Computed values

- O in a subsurface interstitial site below the mixed Si–Ti terminated (131) face of C54-phase TiSi2, axis order a < b < c, 1.4 O·nm⁻², most stable site in the 2.15–4.3 Å subsurface region: rev-vdW-DF2 maximum relaxation distance of any host atom 0.92 Å, host-lattice distortion energy E_dist 1.27 eV
- saddle-point configuration for an inward F hop at the Nb(110) surface, F areal density 1.6 × 10¹⁴ cm⁻², lowest-energy subsurface site no deeper than 2.15 Å ↔ lowest-energy site at 2.15–4.3 Å depth: rev-vdW-DF2 maximum relaxation distance of any host atom 0.43 Å, host-lattice distortion energy E_dist 1.48 eV
- subsurface interstitial O under the Ni-terminated δ-Ni2Si(100) surface, lattice parameters ordered b < a < c, 1.9 atoms nm⁻² O, minimum-energy site 2.15–4.3 Å into the slab: rev-vdW-DF2 maximum relaxation distance of any host atom 0.41 Å, host-lattice distortion energy E_dist 1.36 eV
- transition state for N diffusion into the ferromagnetic Co(0001) surface, 10.5 nitrogen atoms per square nanometre adsorbed (5 per cell), the most weakly bound one between its most stable site up to 2.15 Å deep and its most stable site 2.15 to 4.3 Å deep, the others staying on the surface: rev-vdW-DF2 magnitude of the largest host-atom displacement from all N in the simulation cell 0.42 Å, total strain energy of the substrate in the simulation cell, arising from all its N atoms 2.01 eV
- O absorbed interstitially just under the Al-terminated RuAl(100) surface, most favorable subsurface site in the 2.15–4.3 Å depth range for the most weakly adsorbed atom at a coverage of 5.6 O atoms per nm² (4 per supercell), the rest left on the surface: rev-vdW-DF2 magnitude of the largest host-atom displacement from all O in the simulation cell 0.30 Å, total strain energy of the substrate in the simulation cell, arising from all its O atoms 2.43 eV
- the transition state for diffusion of F into the Al/Rh-terminated RhAl(110) surface, the most weakly bound atom of an adsorbed layer of 10.6 F atoms/nm² (8 per cell), with the others left on the surface, between its most stable site on the surface and that 2.15 to 4.3 Å deep: rev-vdW-DF2 (remark: the layer reconstructs the surface, and other reconstructions may be lower) magnitude of the largest host-atom displacement from all F in the simulation cell 1.92 Å, total strain energy of the substrate in the simulation cell, arising from all its F atoms 8.24 eV
- saddle-point configuration for an inward N hop at the Ru(10-11) surface, N areal density 1.5 × 10¹⁴ cm⁻², lowest-energy subsurface site no deeper than 2.15 Å ↔ lowest-energy site at 2.15–4.3 Å depth: rev-vdW-DF2 maximum relaxation distance of any host atom 0.30 Å, host-lattice distortion energy E_dist 1.55 eV
- saddle-point configuration for an inward H hop at the Mo(100) surface, 12 H adatoms per cell (15.1 per nm²), the least tightly bound one between its lowest-energy adsorbed and absorbed (up to 2.15 Å deep) states, the rest staying on the surface: rev-vdW-DF2 magnitude of the largest host-atom displacement from all H in the simulation cell 0.40 Å, total strain energy of the substrate in the simulation cell, arising from all its H atoms 1.21 eV